Calculated properties

- YPd2Be3 (space group Amm2, #38): r2SCAN density 6.49 g/cm³, states at Fermi level 0.461 per eV per atom
- TbTaOs2 (space group Fm-3m, #225): HSE06 (remark: 4f levels left out) calculated band gap 0.00 eV
- BaLaNi2P2 (space group P63/mmc, #194): r2SCAN volume 20.6 Å³/atom
- LiNbPd6 (space group P63/mmc): r2SCAN calculated band gap 0.00 eV